{"compound": "monoclinic bismuth selenoiodide (BiSeI)", "space_group": "#11", "system": "(100) plane strained biaxially by +1%, remaining dimensions unchanged", "method": "LAK", "calculated E_gap [eV]": 1.76, "expt.": "unstrained BiSeI (Pnma): optical gap 1.3 eV (light polarised E parallel to c)"}